Simulation summary

crystal, space group, case, method, remark, result
tetragonal ThNAt, P4/nmm, "neutral V_Th, 24-atom cell, chemical potentials of the pure elements", rVV10, -, defect formation enthalpy ΔHf 11.8 eV
VMo2, C2/m, "(001) surface, 17.4 Å film", LDA, -, work function 5.1 eV
tetragonal Co4Pt5Ni, P4/mmm, "Mn_Co (site 2 of 2), dopant: Mn, 25%", r²SCAN, -, density of electronic states g(E) within roughly 0.4 eV on either side of the Fermi level 0.801 states/eV per atom; spin polarization near EF -58.49 %; M_tot per cell 13.12 Bohr magnetons; maximum spin magnetic moment on a single atom 4.082 Bohr magnetons
PdPt2Si2, P4/mbm, -, LDA, doubtful: it includes the strain energy of another functional's geometry, ΔHf -0.5 eV atom⁻¹
trigonal Cd3SSe2, P31m, -, MS-B86bl, -, calculated largest eigenvalue gap in the neighborhood of the Fermi level 1.075 eV; calculated gap between the highest occupied and lowest unoccupied levels 1.075 eV
orthorhombic CsBeBr3, Cmc2_1, "S_Br (next to 2 Be), substitution level 1/18", HSE06, -, calculated largest eigenvalue gap in the neighborhood of the Fermi level 3.553 eV; calculated gap between the highest occupied and lowest unoccupied levels 2.258 eV; M_tot per cell 1 Bohr magnetons; maximum spin magnetic moment on a single atom 0.498 Bohr magnetons
SrPtZn, P-6m2, "In substituting for Zn, 1 in 8", GAM, -, density of electronic states g(E) within roughly 0.4 eV on either side of the Fermi level 0.431 states/eV per atom
cubic NiAlGe, F-43m, -, HSEsol, -, density of electronic states g(E) within roughly 0.2 eV on either side of the Fermi level 0.270 states/eV per atom; mean carrier speed at the Fermi energy 11.20 10⁵ m/s
tetragonal MgLaGa2Al(100) slab, I-4m2, film thickness 10.8 Å, rev-vdW-DF2, doubtful, density of electronic states g(E) within roughly 0.2 eV on either side of the Fermi level 0.424 states/eV per atom
orthorhombic CsNaPtAs2(100) slab, Cmcm, film thickness 6.8 Å, r2SCAN+D3(BJ), doubtful: it includes the strain energy of another functional's geometry, surface energy 0.3 J m-2
orthorhombic IrCo2Ni3Si6, Pmm2, -, r²SCAN, -, density of electronic states g(E) within roughly 0.4 eV on either side of the Fermi level 0.266 states/eV per atom; spin polarization near EF -21.76 %; maximum spin magnetic moment on a single atom 0.629 Bohr magnetons
tetragonal Zr2Ni2Ag, P4/mbm, -, HSE06, doubtful: it includes the strain energy of another functional's geometry, ΔHf -0.4 eV atom⁻¹
tetragonal FeCoSn2, P4/mmm, -, PBEsol+DMFT, -, largest persistent d-electron local moment in the paramagnet 0.984 Bohr magnetons; highest instantaneous on-site magnetic moment of the d electrons 1.876 Bohr magnetons; quasiparticle mass renormalisation 2.419
tetragonal Ta8Ag(110) slab, I4/mmm, film thickness 13.6 Å, HSE06, -, work function 4.9 eV
trigonal Hf3S5Te, P3m1, "Sb_Te, substitution level 1/4", r2SCAN+D3(BJ), -, density of electronic states g(E) within roughly 0.4 eV on either side of the Fermi level 0.180 states/eV per atom
Nb2AlC MAX phase, -, "Re_Al, substitution level 1/8", HSE06, -, density of electronic states g(E) within roughly 0.4 eV on either side of the Fermi level 0.346 states/eV per atom
rhombohedral CaZnAsH(11-20) slab, R-3m, film thickness 10.2 Å, r2SCAN+SOC, doubtful: it includes the strain energy of another functional's geometry, surface energy 0.7 J m-2
C54 RuAl2, -, "C_Al, substitution level 1/32", PBEsol, -, energy of substitution 4.4 eV
trigonal NbTi2C3(10-10) slab, P-3m1, film thickness 13.3 Å, HSEsol, -, calculated VBM–CBM gap 0.0 eV
IrRh, R-3m, "Co substituting for Ir, 1 in 16", r²SCAN, -, energy of substitution 0.1 eV
rhombohedral CsLuTe2(11-20) slab, R-3m, film thickness 4.4 Å, PBEsol, -, surface energy 0.3 J m-2
tetragonal SrScSn(100) slab, P4/nmm, film thickness 4.8 Å, HSE06, -, calculated VBM–CBM gap 0.0 eV
trigonal Cs2BiF6, P-3m1, "neutral V_Cs, supercell of 27 atoms", MS0, "doubtful: the average over energy may be far from the value at the Fermi level itself, and can even change the other way", density of electronic states g(E) within roughly 0.4 eV on either side of the Fermi level 0.316 states/eV per atom
hexagonal BaMg3(0001) slab, P6_3/mmc, film thickness 8.1 Å, LDA, -, work function 2.8 eV